With DFT (r2SCAN), we obtain for the complex formed by F at the O position and Y at the Hf position (F_{O}–Y_{Hf}) in baddeleyite-type HfO2 (charge 0, on the O site with 3 Hf at 2.04 to 2.14 Å, atom: Hf with 6 O at 2.04 to 2.22 Å and 1 F at 2.11 Å, 2.1 Å from the defect) a ground-state Bader charge of Hf of 2.65 e and a change in Hf Bader charge relative to the perfect crystal of 0.00 e.